## gas-phase dissociative electron attachment e⁻ + nPrCHO → CH2CHO + C2H5⁻, parent molecule: butanal
PBE0-D3(BJ)//ωB97X-D3(BJ) results
remark: not checked against measurements
thermochemical threshold energy at 0 K: 3.71 eV